Within LDA, WMoSe4 (space group P21/m) (+2.4% uniaxial strain along [100]) is found to have a strain-induced change in total energy of 6.706 meV per atom and an applied uniaxial stress (σ > 0 for tension) of 4.169 GPa.
Within MACE-MPA-0+D3(BJ) (machine-learned potential), In7N2P3As2 (space group Cm) (ε_biax = -1% in the (010) plane) is found to have a strain-induced change in total energy of 1.848 meV per atom and a direction-averaged in-plane stress σ_ip (positive for tension) of -1.285 GPa.
TiMo3N4 (space group P-6m2) (+1% biaxial strain in the (11-20) plane) was studied in PET-MAD-S 1.6 (machine-learned potential), where its strain-induced change in total energy equals 3.359 meV per atom and its direction-averaged in-plane stress σ_ip (positive for tension) equals 5.360 GPa.
cadmium thiogallate (CdGa2S4) (space group Fd-3m) (+2.4% strain applied along the [001] axis) was studied in r2SCAN, where its strain-induced change in total energy equals 1.054 meV per atom and its applied uniaxial stress (σ > 0 for tension) equals 0.741 GPa.
Sc5Al2N7 (space group R-3m) (+0.5% biaxial strain in the (0001) plane) was studied in PBE, where its strain-induced change in total energy equals 0.746 meV per atom and its direction-averaged in-plane stress σ_ip (positive for tension) equals 2.467 GPa.
Within LDA, ZnGaAlO4 (space group R3m) (shear strain of +2.25% between the [11-20] and [1-100] directions) is found to have a strain-induced change in total energy of 0.758 meV per atom and a τ_shear of 1.055 GPa.
Within rigid-ion Morse (force field), zinc metasilicate (ZnSiO3) (space group Cm) (ε_biax = +2% in the (001) plane) is found to have a strain-induced change in total energy of 8.184 meV per atom and a direction-averaged in-plane stress σ_ip (positive for tension) of 6.313 GPa.
Within MACE-MPA-0 (machine-learned potential), Cu2OSe (space group P-4m2) (shear strain of +6.75% between the [100] and [001] directions) is found to have a strain-induced change in total energy of 0.726 meV per atom and a τ_shear of 0.221 GPa.
Within PET-OMat-S (machine-learned potential), InAlPAs (space group R3m) (+2% biaxial strain in the (0001) plane) is found to have a strain-induced change in total energy of 7.883 meV per atom and a direction-averaged in-plane stress σ_ip (positive for tension) of 2.443 GPa.
Within rigid-ion Morse (force field), SnSiO4 (space group Cmmm) (shear strain of +4.5% between the [001] and [010] directions) is found to have a strain-induced change in total energy of 2.530 meV per atom and a τ_shear of 1.911 GPa.
Within PBEsol, calcite-type gallium borate (space group R-3c) (-1% strain applied along the [1-100] axis) is found to have a strain-induced change in total energy of 1.008 meV per atom and an applied uniaxial stress (σ > 0 for tension) of -3.474 GPa.
Au5Bi (space group R32) (+1.6% strain applied along the [1-100] axis) was studied in PET-MAD-S 1.6 (machine-learned potential), where its strain-induced change in total energy equals 0.413 meV per atom and its applied uniaxial stress (σ > 0 for tension) equals 0.374 GPa.